Crystal; Symmetry; Case; Method; Result
TiPdS2; P-6m2; -; DFT-PBEsol; "C13 71.47 GPa; C33 427.1 GPa; C44 15.85 GPa; free-carrier plasma energy averaged over all directions 3.618 eV; free-carrier plasma energy in the ab plane 3.025 eV; intraband plasma frequency ωp (E ∥ c) 4.578 eV"
Ba2SrMgO; P4/mmm; -; SevenNet-0 (machine-learned potential); "Hill shear modulus 13.55 GPa; aggregate Young's modulus Y (VRH) 35.75 GPa; largest normal-mode wavenumber at the simulation cell's Brillouin-zone center 201.0 cm-1; Poisson's ratio (Voigt–Reuss–Hill average) 0.319; vL (polycrystal) 3.592 km/s; transverse acoustic velocity vT in polycrystalline form 1.852 km/s"
Li2InO2F; P-3m1; -; DFT-r2SCAN; electron effective mass 0.50 mₑ
InAl4P4As; R3m; -2% uniaxial strain along [1-100]; DFT-r2SCAN; "lowest zone-center optical phonon frequency (negative if imaginary) 50.60 cm-1; average ε∞ 7.860; mean long-wavelength refractive index 2.804"